DFT results

- the aqueous cleavage of the Si-N bond of Si(NH2)2F-NHSiH3 (a cluster model of silicon nitride) by two HF, 3 further explicit waters, etchant at 1 mol/L, its parts already together, associative path: PBE0-D3(BJ)/SMD//B3LYP-D4 (remark: this method missed its lab check; probably overstates the barrier, as another protonated group would leave first; ωB97M-V's Si-N barriers are far below those from measured etch rates) maximum Gibbs energy rise from the reactants or any minimum to a later transition state at 25 °C 53.1 kJ mol⁻¹, log10 of the Eyring rate constant per bond (s⁻¹) at 25 °C and 1 M preassociated etchant 3.5
- the aqueous cleavage of the Si-Ge bond of SiH(GeH3)F-GeH3 (a cluster model of SiGe) by HF, 3 further explicit waters, etchant at 1 mol/L, associative path: PBE0-D3(BJ)/SMD//B3LYP-D4 (remark: this method missed its lab check; ωB97M-V's barriers for Ge and SiGe are far above those from measured etch rates) maximum Gibbs energy rise from the reactants or any minimum to a later transition state at 25 °C 87.8 kJ mol⁻¹, log10 of the per-bond transition state theory rate in s⁻¹ at 25 °C in 1 M etchant -2.6
- H2O2-mediated oxidation of the SiGe model compound Ge(SiH3)F2–H at the Ge–H bond in water, 3 further explicit waters, etchant at 1 mol/L, multistep oxidation: r²SCAN-D4/SMD//B3LYP-D4 (remark: this method missed its lab check; ωB97M-V's barriers for Ge and SiGe are far above those from measured etch rates) maximum Gibbs energy rise from the reactants or any minimum to a later transition state at 25 °C 82.1 kJ mol⁻¹, log10 of the per-bond transition state theory rate in s⁻¹ at 25 °C in 1 M etchant -1.6
- the aqueous oxidation of the Ge-H bond of Ge(SiH3)2F-H (a cluster model of SiGe) by H2O2, 3 further explicit waters, etchant at 1 mol/L, a second alternative to the lowest path found, multistep oxidation: ωB97M-V/C-PCM//B3LYP-D4 (remark: this method missed its lab check; rough, as a constrained structure stands in for a saddle; a closed shell was kept, though an open one is lower; probably too high, as this functional overestimates saddles with a long O-O bond; ωB97M-V's barriers for Ge and SiGe are far above those from measured etch rates) maximum Gibbs energy rise from the reactants or any minimum to a later transition state at 25 °C 172.5 kJ mol⁻¹
- aqueous cleavage of the Si-N bond of Si(NHSiH3)2(OH)-NHSiH3 (a cluster model of silicon nitride) by water (helped by NH4⁺), 3 further explicit waters, etchant at 1 mol/L, associative path: r²SCAN-D4/SMD//B3LYP-D4 (remark: this method missed its lab check; ωB97M-V's Si-N barriers are far below those from measured etch rates) maximum Gibbs energy rise from the reactants or any minimum to a later transition state at 25 °C 86.4 kJ mol⁻¹, log10 of the per-bond transition state theory rate in s⁻¹ at 25 °C in 1 M etchant -2.3
- the aqueous cleavage of the Si-O bond of Si(OH)3-OAs(OH)2 (a cluster model of arsenic-doped oxide) by H3PO4, 3 further explicit waters, etchant at 1 mol/L, associative path: ωB97M-V/C-PCM//B3LYP-D4 (remark: this method missed its lab check) maximum Gibbs energy rise from the reactants or any minimum to a later transition state at 25 °C 64.0 kJ mol⁻¹, log10 of the per-bond transition state theory rate in s⁻¹ at 25 °C in 1 M etchant 1.6
- aqueous-phase oxidation of GeF3-SnH3 (a model cluster for GeSn) with H2O2 at the Ge-Sn bond, 3 further explicit waters, etchant at 1 mol/L, multistep oxidation: ωB97M-V/C-PCM//B3LYP-D4 (remark: this method missed its lab check) activation free energy at 25 °C (largest rise from the reactants or any earlier minimum, on or off the pathway) 100.6 kJ mol⁻¹, log10 of the per-bond transition state theory rate in s⁻¹ at 25 °C in 1 M etchant -4.8
- aqueous-phase water attack that cleaves the Si-C bond of a low-k carbon-doped oxide model (the SiF3-CH3 cluster), 3 further explicit waters, in pure water, an alternative to the lowest path found, associative path: r²SCAN-D4/SMD//B3LYP-D4 (remark: this method missed its lab check) maximum Gibbs energy rise from the reactants or any minimum to a later transition state at 25 °C 133.4 kJ mol⁻¹
- the aqueous cleavage of the Si-Si bond of SiH(OH)-SiH2 in the ring SiH(OH)(SiH2)4 (a cluster model of amorphous silicon) by HF2⁻, 3 further explicit waters, etchant at 1 mol/L, associative path: ωB97M-V/C-PCM//B3LYP-D4 (remark: this method missed its lab check) maximum Gibbs energy rise from the reactants or any minimum to a later transition state at 25 °C 47.4 kJ mol⁻¹, log10 of the per-bond transition state theory rate in s⁻¹ at 25 °C in 1 M etchant 4.5
- H3PO4-assisted hydrolysis of the Si–N bond in the SiCN cluster model Si(OH)3-NHCH3 in aqueous solution, 3 further explicit waters, etchant at 1 mol/L, associative path: PBE0-D3(BJ)/SMD//B3LYP-D4 (remark: this method missed its lab check; ωB97M-V's Si-N barriers are far below those from measured etch rates) activation free energy at 25 °C (largest rise from the reactants or any earlier minimum, on or off the pathway) 38.7 kJ mol⁻¹, log10 of the per-bond transition state theory rate in s⁻¹ at 25 °C in 1 M etchant 6.0
- Si–N bond cleavage in Si(NH2)3-N(CH3)SiH3 (a cluster model of SiCN) by OH⁻ in aqueous solution, 3 further explicit waters, etchant at 1 mol/L, an alternative to the lowest path found, associative path: LC-ωPBE-D3(BJ)/SMD//B3LYP-D4 (remark: this method missed its lab check; ωB97M-V's Si-N barriers are far below those from measured etch rates) maximum Gibbs energy rise from the reactants or any minimum to a later transition state at 25 °C 70.7 kJ mol⁻¹
- aqueous Si(OH)2F-OSiH3 + H3PO4 reaction (Si–O cleavage, SiO2 cluster model), 3 further explicit waters, etchant at 1 mol/L, an alternative to the lowest path found, associative path: LC-ωPBE-D3(BJ)/SMD//B3LYP-D4 (remark: this method missed its lab check) maximum Gibbs energy rise from the reactants or any minimum to a later transition state at 25 °C 69.7 kJ mol⁻¹
- HF attack on SiH3–NHSiH3 (molecular model of hydrogen-rich SiN_x or polysilazane) in water with cleavage of the Si–N bond, 3 further explicit waters, etchant at 1 mol/L, associative path: r²SCAN-D4/SMD//B3LYP-D4 (remark: this method missed its lab check; ωB97M-V's Si-N barriers are far below those from measured etch rates) maximum Gibbs energy rise from the reactants or any minimum to a later transition state at 25 °C 57.5 kJ mol⁻¹, log10 of the per-bond transition state theory rate in s⁻¹ at 25 °C in 1 M etchant 2.7
- aqueous cleavage of the Si-N bond of Si(NH2)2(OH)-NHSiH3 (a cluster model of silicon nitride) by water (helped by acetic acid), 3 further explicit waters, etchant at 1 mol/L, an alternative to the lowest path found, associative path: r²SCAN-D4/SMD//B3LYP-D4 (remark: this method missed its lab check; ωB97M-V's Si-N barriers are far below those from measured etch rates) maximum Gibbs energy rise from the reactants or any minimum to a later transition state at 25 °C 56.9 kJ mol⁻¹
- aqueous scission of the silicon–nitrogen bond in Si(NH2)3-NHBH2 (a molecular model for SiBN) by HF in the presence of H3O⁺, 3 further explicit waters, etchant at 1 mol/L, its parts already together, associative path: ωB97M-V/C-PCM//B3LYP-D4 (remark: this method missed its lab check; probably overstates the barrier, as another protonated group would leave first; ωB97M-V's Si-N barriers are far below those from measured etch rates) maximum Gibbs energy rise from the reactants or any minimum to a later transition state at 25 °C 130.2 kJ mol⁻¹, log10 of the Eyring rate constant per bond (s⁻¹) at 25 °C and 1 M preassociated etchant -10.0
- aqueous cleavage of the Si-F bond of Si(OSiH3)3-F (a cluster model of fluorinated SiO2) by water, 3 further explicit waters, in pure water, associative path: ωB97M-V/SMD//B3LYP-D4 (remark: this method missed its lab check) maximum Gibbs energy rise from the reactants or any minimum to a later transition state at 25 °C 66.2 kJ mol⁻¹, decadic logarithm of the Eyring–Polanyi rate per bond in s⁻¹ at 25 °C in neat water 1.2